## AlSb (F-43m), +2% biaxial strain in the (111) plane
PET-OMat-S+D3(BJ) (machine-learned potential) results
total energy per atom referenced to zero strain: 8.237 meV atom⁻¹
direction-averaged in-plane stress σip (positive for tension): 2.206 GPa

## Cu2CdGeSeTe3 (Cm, #8), ε_biax = -0.75% in the (001) plane
r²SCAN results
total energy per atom referenced to zero strain: 0.615 meV atom⁻¹
direction-averaged in-plane stress σip (positive for tension): -0.488 GPa

## Ge5Si2C (P3m1, #156), uniaxial strain ε = -1.5% along [11-20]
HISS results
total energy per atom referenced to zero strain: 2.273 meV atom⁻¹
uniaxial normal stress (compression negative): -2.596 GPa

## MgYScHfO6 (R3), -3.6% biaxial strain in the (0001) plane
PBEsol results
total energy per atom referenced to zero strain: 34.62 meV atom⁻¹
direction-averaged in-plane stress σip (positive for tension): -13.13 GPa